First-principles data

Crystal	Space group	Case	Method	Result	experimental value
trigonal Mg-Y-Au-Zn compound MgYAu$_2$Zn$_2$	P$\bar{3}$m1, trigonal	Ga-on-Zn substitution, sublattice concentration 1/12	DFT (r2SCAN)	lattice constant a 4.459 Å; lattice parameter c 6.595 Å; average distance from the impurity site to the 10 nearest atoms 2.921 Å; relative change in mean atomic volume 0.126 %	-
orthorhombic Ta$_2$AlC (tantalum aluminum carbide)	Cmcm, orthorhombic	-	DFT (r2SCAN)	lattice constant a 3.079 Å; unit-cell parameter b 5.325 Å; lattice parameter c 13.93 Å; crystal density 11.66 g/cm3; average nearest-neighbour interatomic distance 2.341 Å; average bond length from Ta to its 3 closest atoms 2.176 Å	Ta2AlC (P63/mmc): density 11.82 g/cm³ (theoretical density from lattice parameters)
tetragonal W-Ir-In compound WIr$_2$In	P4/mmm, tetragonal	-	DFT (r2SCAN)	lattice constant a 2.868 Å; lattice parameter c 7.696 Å	-
tetragonal HfNi$_2$Si$_2$ (hafnium nickel silicide)	I4/mmm, tetragonal	Ge-on-Ni substitution, sublattice concentration 1/10	DFT (r2SCAN)	lattice constant a 3.716 Å; lattice parameter c 9.800 Å; average distance from the impurity site to the 4 nearest atoms 2.420 Å; relative change in mean atomic volume 1.441 %	-
triclinic Zn$_4$Hg$_2$S$_3$Se$_3$	P1, triclinic	Al-on-Zn substitution (site 2 of 4), sublattice concentration 1/8	DFT (r2SCAN)	lattice constant a 3.995 Å; unit-cell parameter b 6.643 Å; lattice parameter c 10.81 Å; average distance from the impurity site to the 4 nearest atoms 2.373 Å; relative change in mean atomic volume 1.800 %	-
trigonal Fe$_5$Si (iron silicide)	P$\bar{3}$m1, trigonal	-	DFT (PBEsol)	lattice constant a 3.925 Å; lattice parameter c 4.813 Å; crystal density 7.945 g/cm3; average nearest-neighbour interatomic distance 2.402 Å; smallest interatomic separation 2.401 Å	-
hexagonal Mg-Zn compound Mg$_5$Zn$_3$	P6$_3$/mcm, hexagonal	Au-on-Mg substitution (8-fold site), sublattice concentration 1/20	DFT (r2SCAN)	lattice constant a 7.948 Å; lattice parameter c 5.508 Å; average distance from the impurity site to the 8 nearest atoms 2.716 Å; relative change in mean atomic volume -1.572 %	-
trigonal Sc$_4$InAlN$_6$ (scandium indium aluminum nitride)	P3m1, trigonal	Hg-on-In substitution, sublattice concentration 1/4	DFT (r2SCAN)	lattice constant a 3.166 Å; lattice parameter c 15.39 Å; average distance from the impurity site to the 6 nearest atoms 2.382 Å; relative change in mean atomic volume 0.584 %	-
tetragonal La-Au-In compound LaAu$_2$In$_2$	I4/mmm, tetragonal	-	DFT (r2SCAN)	lattice constant a 4.405 Å; lattice parameter c 12.39 Å; crystal density 10.53 g/cm3; average nearest-neighbour interatomic distance 2.882 Å; smallest interatomic separation 2.693 Å	-
monoclinic Hg$_4$S$_3$Te	Pm, monoclinic	-	DFT (r2SCAN)	lattice constant a 7.053 Å; unit-cell parameter b 4.302 Å; lattice parameter c 7.450 Å; crystal density 7.539 g/cm3; average nearest-neighbour interatomic distance 2.594 Å; average bond length from Te to its 4 closest atoms 2.795 Å	-
monoclinic BaSb$_3$ (barium antimonide)	C2/m, monoclinic	Ge-on-Sb substitution (3-fold site), sublattice concentration 1/24	DFT (r2SCAN)	lattice constant a 10.93 Å; unit-cell parameter b 8.567 Å; lattice parameter c 6.573 Å; average distance from the impurity site to the 3 nearest atoms 2.716 Å; relative change in mean atomic volume -0.895 %	-
monoclinic Ga$_2$Al$_3$As$_5$ (gallium aluminum arsenide)	C2, monoclinic	-	DFT (r2SCAN)	lattice constant a 12.69 Å; unit-cell parameter b 5.674 Å; lattice parameter c 8.971 Å	-
monoclinic AlSBr	C2/m, monoclinic	Ge-on-Al substitution, sublattice concentration 1/12	r2SCAN+D3(BJ)	lattice constant a 13.98 Å; unit-cell parameter b 3.722 Å; lattice parameter c 6.703 Å; average distance from the impurity site to the 4 nearest atoms 2.432 Å; relative change in mean atomic volume 0.591 %	-
β-mercuric sulfide	-	N-on-S substitution, sublattice concentration 1/16	DFT (r2SCAN)	lattice constant a 5.871 Å; average distance from the impurity site to the 4 nearest atoms 2.186 Å; relative change in mean atomic volume -2.887 %	-
A15 IrNb$_3$	-	Sb-on-Ir substitution, sublattice concentration 1/8	DFT (r2SCAN)	lattice constant a 5.165 Å; average distance from the impurity site to the 12 nearest atoms 2.918 Å; relative change in mean atomic volume 0.906 %	-
hexagonal Sr$_4$Zn$_3$F$_{14}$ (strontium zinc fluoride)	P$\bar{6}$2m, hexagonal	-	DFT (r2SCAN)	lattice constant a 6.773 Å; lattice parameter c 7.122 Å; crystal density 4.769 g/cm3; average nearest-neighbour interatomic distance 2.150 Å; average bond length from Sr to its 9 closest atoms 2.574 Å	-